{"compound": "AgRbSe", "space_group": "P63/mmc", "method": "r2SCAN meta-GGA", "calculated energy gap [eV]": 0.54}